ordered Ge0.75Si0.25 (P2_1/m), neutral germanium vacancy defect (site 3 of 3), Ge-rich limit, 32-atom supercell by LDA (remark: doubtful: it includes the strain energy of another functional's geometry) → formation energy 2.32 eV
Ni4Cu3Zn (I4/mmm), (100) facet, thickness t = 5.9 Å by r2SCAN → mean nearest-neighbour (NN) spacing 2.396 angstrom, extent of the slab's atomic coordinates along the surface normal 4.122 angstrom, separation of the closest pair of atoms 2.361 angstrom